Relaxed structures from a DFT study of these cases:
- the reaction Li* + en(g) → Li(en)* (en = ethylenediamine) at a top Li atom (originally bonded to 5 F) on LiF(100)
- the reaction Li(en)* + F* → Li vacancy + LiF(en)(g) (en = ethylenediamine) at a top Li atom (originally bonded to 5 F) on LiF(100)
- the reaction Li* + F* → Li vacancy + LiF(g) at a top Li atom (originally bonded to 5 F) on LiF(100)
- the reaction Li* + F* + en(g) → Li vacancy + LiF(en)(g) (en = ethylenediamine) at a top Li atom (originally bonded to 5 F) on LiF(100)
- the etch reaction LiF(s) + en(g) → LiF(en)(g) (en = ethylenediamine) of bulk LiF (Fm-3m)
- a top Li atom (originally bonded to 5 F) carrying 1 en (en = ethylenediamine) on LiF(100)

They can include metastable forms and reference structures, such as a clean host or a free molecule. Learned potentials proposed many of the starting structures, and made any amorphous part.

A slab (C2F75H8Li75N2), relaxed in r2SCAN+rVV10 with the first 60 atoms held:
162
Lattice="11.5842 0 0 -5.4514 10.2214 0 0 0 27.5" pbc="T T F"
F 0 0 6
F 2.726 0.682 6
F 5.452 1.363 6
F 8.177 2.044 6
F -0.681 2.726 6
F 2.045 3.407 6
F 4.77 4.088 6
F 7.496 4.77 6
F -1.363 5.451 6
F 1.363 6.133 6
F 4.089 6.814 6
F 6.814 7.496 6
F -2.044 8.177 6
F 0.682 8.859 6
F 3.407 9.54 6
Li 7.155 0.34 6.057
Li 9.881 1.022 6.057
Li 1.022 1.703 6.057
Li 3.748 2.385 6.057
Li 6.473 3.066 6.057
Li 9.199 3.748 6.058
Li 0.341 4.429 6.057
Li 3.066 5.111 6.057
Li 5.792 5.792 6.057
Li -3.066 6.473 6.057
Li -0.341 7.155 6.058
Li 2.385 7.836 6.057
Li 5.111 8.518 6.057
Li -3.748 9.199 6.057
Li -1.022 9.881 6.058
Li 0 0 7.998
F 7.155 0.341 8.009
Li 2.725 0.681 7.998
F 9.881 1.022 8.008
Li 5.451 1.363 7.999
F 1.023 1.704 8.008
Li 8.177 2.044 7.998
F 3.748 2.385 8.009
Li -0.682 2.725 7.998
F 6.474 3.067 8.008
Li 2.044 3.407 7.998
F 9.2 3.748 8.008
Li 4.77 4.088 7.998
F 0.341 4.429 8.008
Li 7.495 4.77 7.998
F 3.067 5.111 8.009
Li -1.363 5.451 7.998
F 5.793 5.792 8.008
Li 1.363 6.133 7.998
F -3.066 6.474 8.008
Li 4.088 6.814 7.998
F -0.34 7.155 8.008
Li 6.814 7.495 7.998
F 2.385 7.837 8.009
Li -2.045 8.177 7.998
F 5.111 8.518 8.008
Li 0.681 8.858 7.998
F -3.747 9.199 8.008
Li 3.407 9.54 7.998
F -1.022 9.881 8.008
F 0 0.001 9.992
Li 7.154 0.341 9.988
F 2.726 0.682 9.991
Li 9.881 1.022 9.989
F 5.452 1.361 9.991
Li 1.024 1.703 9.988
F 8.178 2.044 9.991
Li 3.75 2.387 9.992
F -0.68 2.726 9.991
Li 6.474 3.072 9.995
F 2.045 3.408 9.992
Li 9.196 3.753 9.995
F 4.77 4.089 9.996
Li 0.339 4.431 9.992
F 7.496 4.772 9.999
Li 3.07 5.112 9.993
F -1.364 5.453 9.997
Li 5.794 5.793 10.003
F 1.363 6.133 9.993
Li -3.07 6.474 10.003
F 4.089 6.813 9.995
Li -0.344 7.154 9.992
F 6.815 7.494 9.999
Li 2.389 7.833 9.993
F -2.045 8.175 9.997
Li 5.114 8.513 9.994
F 0.681 8.858 9.992
Li -3.748 9.194 9.996
F 3.406 9.54 9.991
Li -1.025 9.878 9.993
Li 0.002 0.001 11.979
F 7.156 0.339 11.975
Li 2.728 0.681 11.98
F 9.88 1.024 11.973
Li 5.45 1.363 11.981
F 1.022 1.706 11.974
Li 8.175 2.046 11.977
F 3.745 2.381 11.974
Li -0.679 2.727 11.977
F 6.472 3.057 11.974
Li 2.048 3.406 11.979
F 9.205 3.745 11.973
Li 4.78 4.1 11.997
F 0.342 4.43 11.976
Li 7.485 4.796 12.017
F 3.063 5.11 11.98
Li -1.38 5.461 12
F 5.787 5.791 11.997
Li 1.366 6.132 11.981
F -3.063 6.477 12.004
Li 4.108 6.803 12.005
F -0.338 7.153 11.979
Li 6.817 7.472 12.018
F 2.384 7.837 11.975
Li -2.056 8.163 12.003
F 5.106 8.524 11.971
Li 0.682 8.86 11.978
F -3.745 9.208 11.976
Li 3.405 9.54 11.975
F -1.02 9.88 11.976
Li 7.158 0.339 13.919
Li 9.881 1.024 13.919
Li 1.018 1.707 13.919
Li 3.744 2.381 13.919
Li 6.468 3.055 13.909
Li 9.198 3.736 13.891
Li 0.353 4.422 13.911
Li 3.067 5.107 13.919
Li -0.332 7.164 13.902
Li 2.385 7.837 13.914
Li 5.101 8.532 13.888
Li -3.738 9.217 13.91
Li -1.016 9.882 13.919
F -0.004 0.016 13.99
F 2.725 0.687 13.991
F 5.454 1.353 13.989
F 8.179 2.037 13.994
F -0.684 2.724 13.991
F 2.037 3.406 13.992
F 4.749 4.055 13.983
F 7.504 4.73 13.968
F -1.324 5.431 14.02
F 1.365 6.133 13.997
F 4.066 6.83 14.003
F 6.808 7.564 13.984
F -2.021 8.197 14.002
F 0.691 8.857 13.992
F 3.409 9.544 13.991
Li -3.112 6.498 14.127
Li 5.773 5.717 14.153
H 6.34 7.022 15.902
H -1.969 5.873 16.023
H 7.822 4.376 16.35
N -2.864 6.243 16.332
N 5.86 6.218 16.3
H 4.933 6.527 16.566
C 7.963 5.207 17.044
H -2.66 7.021 16.952
C 6.603 5.734 17.461
H 8.481 4.826 17.934
H 6.041 4.921 17.927
H 6.742 6.51 18.232

A slab (C2F75H8Li75N2), relaxed in r2SCAN+rVV10 with the first 60 atoms held:
162
Lattice="11.5842 0 0 -5.4514 10.2214 0 0 0 27.5" pbc="T T F"
F 0 0 6
F 2.726 0.682 6
F 5.452 1.363 6
F 8.177 2.044 6
F -0.681 2.726 6
F 2.045 3.407 6
F 4.77 4.088 6
F 7.496 4.77 6
F -1.363 5.451 6
F 1.363 6.133 6
F 4.089 6.814 6
F 6.814 7.496 6
F -2.044 8.177 6
F 0.682 8.859 6
F 3.407 9.54 6
Li 7.155 0.34 6.057
Li 9.881 1.022 6.057
Li 1.022 1.703 6.057
Li 3.748 2.385 6.057
Li 6.473 3.066 6.057
Li 9.199 3.748 6.058
Li 0.341 4.429 6.057
Li 3.066 5.111 6.057
Li 5.792 5.792 6.057
Li -3.066 6.473 6.057
Li -0.341 7.155 6.058
Li 2.385 7.836 6.057
Li 5.111 8.518 6.057
Li -3.748 9.199 6.057
Li -1.022 9.881 6.058
Li 0 0 7.998
F 7.155 0.341 8.009
Li 2.725 0.681 7.998
F 9.881 1.022 8.008
Li 5.451 1.363 7.999
F 1.023 1.704 8.008
Li 8.177 2.044 7.998
F 3.748 2.385 8.009
Li -0.682 2.725 7.998
F 6.474 3.067 8.008
Li 2.044 3.407 7.998
F 9.2 3.748 8.008
Li 4.77 4.088 7.998
F 0.341 4.429 8.008
Li 7.495 4.77 7.998
F 3.067 5.111 8.009
Li -1.363 5.451 7.998
F 5.793 5.792 8.008
Li 1.363 6.133 7.998
F -3.066 6.474 8.008
Li 4.088 6.814 7.998
F -0.34 7.155 8.008
Li 6.814 7.495 7.998
F 2.385 7.837 8.009
Li -2.045 8.177 7.998
F 5.111 8.518 8.008
Li 0.681 8.858 7.998
F -3.747 9.199 8.008
Li 3.407 9.54 7.998
F -1.022 9.881 8.008
F 0 0 9.992
Li 7.154 0.341 9.988
F 2.727 0.683 9.992
Li 9.881 1.022 9.989
F 5.451 1.362 9.992
Li 1.024 1.703 9.988
F 8.178 2.044 9.992
Li 3.751 2.388 9.993
F -0.679 2.725 9.991
Li 6.474 3.072 9.995
F 2.046 3.407 9.993
Li 9.197 3.753 9.995
F 4.771 4.09 9.997
Li 0.338 4.431 9.992
F 7.495 4.771 9.998
Li 3.071 5.112 9.993
F -1.363 5.452 9.996
Li 5.794 5.792 10.003
F 1.363 6.133 9.993
Li -3.069 6.473 10.003
F 4.089 6.813 9.996
Li -0.345 7.154 9.992
F 6.814 7.494 9.997
Li 2.388 7.834 9.993
F -2.045 8.176 9.996
Li 5.113 8.513 9.994
F 0.681 8.858 9.992
Li -3.748 9.194 9.995
F 3.406 9.541 9.991
Li -1.025 9.878 9.993
F 7.155 0.339 11.976
Li 2.727 0.68 11.981
F 9.881 1.023 11.974
Li 5.45 1.363 11.981
F 1.023 1.705 11.976
Li 8.178 2.045 11.978
F 3.747 2.383 11.979
Li -0.68 2.726 11.978
F 6.471 3.058 11.974
Li 2.046 3.405 11.978
F 9.207 3.743 11.973
Li 4.784 4.105 12.006
F 0.344 4.429 11.975
Li 7.491 4.793 12.013
F 3.066 5.109 11.979
Li -1.381 5.459 12.003
F 5.789 5.791 11.997
Li 1.363 6.132 11.979
F -3.063 6.474 11.997
Li 4.108 6.807 12.005
F -0.339 7.155 11.979
Li 6.819 7.476 12.008
F 2.382 7.837 11.975
Li -2.058 8.161 12.005
F 5.103 8.524 11.972
Li 0.68 8.86 11.978
F -3.744 9.208 11.973
Li 3.407 9.539 11.978
F -1.021 9.882 11.977
Li -5.451 10.22 11.98
Li 7.159 0.339 13.918
Li 9.881 1.021 13.917
Li 1.018 1.703 13.919
Li 3.742 2.38 13.915
Li 6.477 3.063 13.899
Li 9.2 3.742 13.9
Li 0.349 4.423 13.911
Li 3.066 5.109 13.902
Li -0.339 7.157 13.9
Li 2.379 7.841 13.911
Li 5.111 8.523 13.904
Li -3.748 9.201 13.906
Li -1.018 9.883 13.917
F -0.003 0.013 13.994
F 2.724 0.686 13.996
F 5.454 1.357 13.996
F 8.18 2.032 13.994
F -0.682 2.721 13.992
F 2.038 3.406 13.995
F 4.748 4.059 14.015
F 7.511 4.717 13.969
F -1.322 5.432 14.014
F 1.364 6.133 13.996
F 4.051 6.83 14.006
F 6.798 7.551 13.957
F -2.022 8.202 14.007
F 0.687 8.858 13.995
F 3.408 9.543 13.993
Li 5.85 5.816 14.132
Li -3.132 6.475 14.127
H -1.997 6.009 16.134
N 5.636 5.756 16.267
H 4.745 6.24 16.266
N -2.913 6.43 16.259
H 5.424 4.769 16.366
H -2.753 7.385 16.561
H 7.876 4.644 16.965
C 7.902 5.697 17.265
C 6.474 6.213 17.375
H 6.492 7.307 17.354
H 8.361 5.737 18.263
H 6.075 5.921 18.357

A molecule (C2FH8LiN2), relaxed in r2SCAN+rVV10:
14
C2FH8LiN2
Li 1.017 -1.334 -0.772
F 0.302 -1.14 -2.259
N -0.791 -1.267 0.236
C -0.873 0.114 0.722
C 0.09 0.999 -0.053
N 1.473 0.489 0.069
H -1.417 -1.871 0.75
H -1.034 -1.301 -0.759
H -1.877 0.549 0.638
H -0.608 0.12 1.785
H -0.163 0.953 -1.115
H -0.013 2.033 0.294
H 1.814 0.639 1.012
H 2.079 1.017 -0.547
